marcasite-type cobalt diselenide by DFT-r2SCAN => largest atom-resolved magnetic moment 1.12 μB, saturation magnetization 0.22 T, absolute DOS spin polarization at E_F 100 %, energy gain of the FM state over the most stable alternative spin configuration 68 meV per magnetic atom
hexagonal NbHS2 in P63/mmc, No. 194 by DFT-PBE => magnetization M 0.00 μB per atom
orthorhombic PbSn3O8 in Pmn21, No. 31 by r2SCAN+rVV10 => formation energy per atom -1.71 eV/atom
tetragonal Cs4Fe3RuO8 in P-4, No. 81 by DFT-r2SCAN => calculated energy gap 1.48 eV
cubic Ni3PdO4 in Pm-3m, No. 221 by r2SCAN+U => V/N 9.9 A^3/atom
orthorhombic diiron arsenide in Pbcm, No. 57 by DFT-r2SCAN => D_calc 7.78 g/cm³, energy above the convex hull of competing phases 183 meV per atom, cohesion energy 3.96 eV/atom, electronic density of states at the Fermi level N(E_F) 0.38 per eV per atom
cubic MgNi4Cd in F-43m, No. 216 by DFT-PBEsol => V/N 12.8 A^3/atom
orthorhombic RbFe2Se3 in Cmcm, No. 63 by r2SCAN+rVV10 => largest atom-resolved magnetic moment 3.18 μB, saturation magnetization 0.00 T, energy gain of the FM state over the most stable alternative spin configuration -470 meV per magnetic atom
RbPbCl3 in Cmcm by r2SCAN+rVV10 => V/N 31.0 A^3/atom
orthorhombic Fe2BrF5 in Imm2, No. 44 by r2SCAN+U => formation energy per atom -2.22 eV/atom
Ag2CrF6 in C2 by r2SCAN+U => formation energy per atom -2.04 eV/atom
NiPtCl6 in R3 by r2SCAN+rVV10 (remark: the magnetic order is undecided) => magnetization M 0.25 μB per atom
hexagonal manganese monogermanide in P63/mmc, No. 194 by DFT-r2SCAN => magnetization M 1.53 μB per atom; vs measured: MnGe (B20, P213): saturation moment per atom 0.95 μB (in a saturating field, 5 K, approximate; field-induced technical saturation above about 13 T, helimagnet, magnetization curves)
P2I2Br2 in P-1 by rev-vdW-DF2 => formation energy per atom -0.16 eV/atom
orthorhombic NaGeCl3 in Pnma, No. 62 by DFT-HSE06 => calculated energy gap 4.71 eV
tetragonal ZnIr2Te2Se2 in I41md, No. 109 by DFT-HSE06 => calculated minimum direct band gap 1.50 eV